Computed values

Formula & Space group & System & Method & Result & expt. \\
\hline
La$_2$NCl & R$\bar{3}$m, rhombohedral & - & MACE-MPA-0 (machine-learned potential) & lowest optical phonon at the zone centre (negative if imaginary) 81.32 cm⁻¹ & - \\
LuTiN$_2$ & R$\bar{3}$m, rhombohedral & at the lattice parameters of YTiN$_2$ & HSE & lowest optical phonon at the zone centre (negative if imaginary) 149.9 cm⁻¹ & - \\
In$_3$AlNAs$_3$ & Pmm2, orthorhombic & under an applied pressure of 2 GPa & GGA-PBEsol & lowest optical phonon at the zone centre (negative if imaginary) 30.40 cm⁻¹ & - \\
PtN$_2$O$_2$ & R$\bar{3}$m, rhombohedral & under an applied pressure of 3 GPa & rVV10 & lowest optical phonon at the zone centre (negative if imaginary) 91.29 cm⁻¹ & - \\
HfGaSi & Imma, orthorhombic & - & PET-OMat-S (machine-learned potential) & lowest optical phonon at the zone centre (negative if imaginary) 35.15 cm⁻¹ & - \\
Re$_3$Al$_2$Si$_4$ & C2, monoclinic & - & PET-MAD-S 1.6 (machine-learned potential) & lowest optical phonon at the zone centre (negative if imaginary) 109.9 cm⁻¹ & - \\
RbKAlF$_5$ & Pmmm, orthorhombic & - & r²SCAN & lowest optical phonon at the zone centre (negative if imaginary) 73.74 cm⁻¹; mean electronic relative permittivity 1.838; long-wavelength refractive index (mean over directions) 1.356 & - \\
Si3GeTe4I4 & P1 & -2.25% biaxial strain in the (010) plane, other dimensions held & rVV10 & lowest optical phonon at the zone centre (negative if imaginary) 33.53 cm⁻¹ & - \\
W$_2$GaC & P6$_3$/mmc, hexagonal & under an applied pressure of 4.5 GPa & HSE12 & lowest optical phonon at the zone centre (negative if imaginary) 62.34 cm⁻¹ & - \\
Sc2CuAgSe4 & Cm & - & r²SCAN & lowest optical phonon at the zone centre (negative if imaginary) 52.73 cm⁻¹ & - \\
Ta2CN & P3m1 & - & r²SCAN & lowest optical phonon at the zone centre (negative if imaginary) 91.36 cm⁻¹ & - \\
8H-SiC & P63mc & -1.5% uniaxial strain along [1-100] & r²SCAN & lowest optical phonon at the zone centre (negative if imaginary) 113.9 cm⁻¹; mean electronic relative permittivity 6.572; long-wavelength refractive index (mean over directions) 2.563 & unstrained SiC (phase not stated): refractive index = 2.68 (average); unstrained SiC (α): electronic permittivity = 6.7 (from n squared) \\
BaSbO$_3$ & R$\bar{3}$, rhombohedral & - & SevenNet-0 (machine-learned potential) & lowest optical phonon at the zone centre (negative if imaginary) 44.14 cm⁻¹ & - \\
MoIr$_5$ & Cmmm, orthorhombic & under an applied pressure of 8 GPa & PET-OMat-S (machine-learned potential) & lowest optical phonon at the zone centre (negative if imaginary) 109.7 cm⁻¹ & - \\
ordered CdS$_{0.5}$Se$_{0.5}$ & I4$_1$/amd, tetragonal & - & CHGNet 0.3.0 (machine-learned potential) & lowest optical phonon at the zone centre (negative if imaginary) -89.80 cm⁻¹ & - \\
Sr2CuO3 & Immm & +2.4% biaxial strain in the (001) plane, other dimensions held & HSE12 & lowest optical phonon at the zone centre (negative if imaginary) 109.8 cm⁻¹ & - \\